According to GGA-PBEsol, tetragonal Ga2Ti2Fe (No. 127) (ε_biax = -3% in the (001) plane) has a unit cell dimension a of 6.163 Å, a c-axis length of 3.720 Å, a volumetric mass density of 6.841 g/cm^3, a ⟨dNN⟩ of 2.434 Å, a distance from gallium to the closest atom in its first coordination shell of 2.388 Å and a largest Ga–ligand distance in the first coordination shell of 2.664 Å.